CaHgGeSb2 (P-6m2), biaxially strained by -2.4% in the (0001) plane by r²SCAN => DOS within ~0.2 eV of EF 0.428 states/eV per atom, energy relative to the unstrained structure -3.127 meV/atom, direction-averaged in-plane stress σip (positive for tension) -0.154 GPa
ordered In0.5Al0.5S0.75Se0.25 (Pm), biaxially strained by -1.5% in the (010) plane by DFT-LDA => theoretical direct band gap 1.489 eV
molybdenum trioxide, two-dimensional structure, both in-plane lattice constants changed by +0.75% by DFT-LDA => theoretical direct band gap 2.633 eV
TiSiC2 (P63mc) by WC => hole effective mass (harmonic mean over directions) 0.591 mₑ
Ni6MoSi6 (P6/mmm), biaxially strained by -1.2% in the (0001) plane by GGA-PBE (remark: doubtful) => DOS within ~0.4 eV of EF 0.433 states/eV per atom
TaWS4 (P-6m2), at p = 1 GPa by optB88-vdW => DOS within ~0.2 eV of EF 0.394 states/eV per atom
TiSi3O8 (R3m), applied [0001]–[1-100] shear of +2.25% by DFT-LDA => energy relative to the unstrained structure 0.829 meV/atom, σ_shear 0.638 GPa
ordered Sn0.125Si0.875C (R3m), applied [0001]–[1-100] shear of +2.4% by GGA-PBEsol => hole effective mass (harmonic mean over directions) 0.612 mₑ, energy relative to the unstrained structure 2.718 meV/atom, σ_shear 3.291 GPa